Computed values

crystal	system	theory	remark	result
Ga-Zn-O in the amorphous phase (Ga:Zn at. ratio 2:1)	O atom (bonded to 2 Ga and 1 Zn; to 2 Ga without the defect; 3.05 Å from the defect) at interstitial H (charge +1; as a hydroxyl; nearest metals Ga at 2.4 Å, Ga at 2.6 Å, Zn at 2.6 Å, Ga at 2.6 Å and Zn at 3.2 Å)	LAK on r²SCAN geometries	such values missed their lab check; a learned potential made the glass	quadrupole coupling C_Q of ¹⁷O 5.80 MHz
Ga-Zn-O in the amorphous phase (Ga:Zn at. ratio 5:1)	O atom (neighbours Ga at 1.81 Å (which has 4 O), Ga at 1.83 Å (4 O), Zn at 2.08 Å (5 O); 2.68 Å from the defect) at an O vacancy (charge 0; the missing O was bonded to 3 Ga; nearest metals Ga at 1.6 Å, Ga at 1.7 Å, Ga at 2.3 Å, Ga at 3.2 Å and Ga at 3.3 Å)	LAK on r²SCAN geometries	such values missed their lab check; a learned potential made the glass; includes a lasting rearrangement of the glass; the sign means little, as η is near 1	quadrupole coupling C_Q of ¹⁷O 3.99 MHz; field-gradient asymmetry η 0.95
a-InGaZnO (In:Ga:Zn = 2:3:1)	O atom (bonded to 2 In and 1 Ga; 2.67 Å from the defect) at interstitial H (charge -1; as a hydroxyl; nearest metals Ga at 2.5 Å, In at 2.6 Å, In at 2.7 Å, In at 3.0 Å and In at 3.2 Å)	LAK on r²SCAN geometries	such values missed their lab check; a learned potential made the glass; it may ionize in a larger cell; metals trap two of the electrons, and in HSE06 such forms are almost never as stable as charge +1	quadrupole coupling C_Q of ¹⁷O 4.24 MHz